{"formula": "La2K3O4", "sg": "P-3m1, no. 164", "case": "(01-13) facet", "xc": "DFT (r2SCAN)", "work function [eV]": 1.68}
{"formula": "Lu3SiSe2", "sg": "Immm", "case": "(150) surface", "xc": "DFT (r2SCAN)", "work function [eV]": 3.06}
{"formula": "Mn3CoNi2", "sg": "P-3m1", "case": "(10-12) surface", "xc": "DFT (r2SCAN)", "work function [eV]": 4.38}
{"formula": "Bi2Rh3Y", "sg": "P6/mmm, no. 191", "case": "(10-11) facet", "xc": "r2SCAN+rVV10", "work function [eV]": 3.82}
{"formula": "BeNiMg2Ge2", "sg": "P-4m2, no. 115", "case": "(112) facet, non-spin-polarized", "xc": "DFT (r2SCAN)", "work function [eV]": 4.33}
{"formula": "ScTbSe2", "sg": "R-3m, no. 166", "case": "(01-15) facet", "xc": "DFT (r2SCAN)", "work function [eV]": 3.18}
{"formula": "TiNbC2", "sg": "R-3m", "case": "(10-14) surface", "xc": "DFT (r2SCAN)", "work function [eV]": 3.83}
{"formula": "Hf2Te3", "sg": "R-3", "case": "(11-20) surface", "xc": "r2SCAN+rVV10", "work function [eV]": 4.58}
{"formula": "manganese monoboride (MnB)", "sg": "I41/amd, no. 141", "case": "(112) facet", "xc": "DFT (r2SCAN)", "work function [eV]": 4.84}
{"formula": "Ge2Se3", "sg": "R-3m", "case": "(0001) surface", "xc": "r2SCAN+rVV10", "work function [eV]": 5.14}
{"formula": "Ta2HfSb", "sg": "P42/mmc, no. 131", "case": "(212) facet", "xc": "DFT (r2SCAN)", "work function [eV]": 3.76}
{"formula": "Bi5ScNd3", "sg": "P63/mcm, no. 193", "case": "(21-30) facet", "xc": "r2SCAN+rVV10", "work function [eV]": 3.66}
{"formula": "AlB2-type Ga2Ba", "sg": "P6/mmm, no. 191", "case": "(10-12) facet", "xc": "r2SCAN+rVV10", "work function [eV]": 2.53}
{"formula": "tricopper silicide (Cu3Si)", "sg": "Pmmn, no. 59", "case": "(101) facet", "xc": "DFT (r2SCAN)", "work function [eV]": 4.56}
{"formula": "GaIn8Ag3", "sg": "P422, no. 89", "case": "(112) facet", "xc": "DFT (PBEsol)", "work function [eV]": 4.09}
{"formula": "Au2Zn3", "sg": "Cmcm", "case": "(021) surface", "xc": "r2SCAN+rVV10", "work function [eV]": 4.37}
{"formula": "Mg6Pd3Sn", "sg": "P4/mmm", "case": "(001) surface", "xc": "DFT (PBEsol)", "work function [eV]": 4.28}
{"formula": "AgMg2Li", "sg": "Fm-3m, no. 225", "case": "(331) facet", "xc": "DFT (r2SCAN)", "work function [eV]": 3.52}
{"formula": "AuPtTe4", "sg": "P-3m1, no. 164", "case": "(0001) facet", "xc": "r2SCAN+D4", "work function [eV]": 4.69}
{"formula": "GaNi4Zr4Ge2As", "sg": "I-42m, no. 121", "case": "(100) facet, non-spin-polarized", "xc": "DFT (r2SCAN)", "work function [eV]": 3.61}
{"formula": "SnCoMn", "sg": "Cmcm, no. 63", "case": "(010) facet", "xc": "DFT (r2SCAN)", "work function [eV]": 3.86}
{"formula": "GaIn2Pd2", "sg": "P-3m1, no. 164", "case": "(0001) facet", "xc": "DFT (r2SCAN)", "work function [eV]": 4.06}
{"formula": "V4KO8", "sg": "I4/m, no. 87", "case": "(100) facet", "xc": "DFT (r2SCAN)", "work function [eV]": 3.74}
{"formula": "ZnSb2", "sg": "C2/c", "case": "(11-2) surface", "xc": "DFT (r2SCAN)", "work function [eV]": 4.90}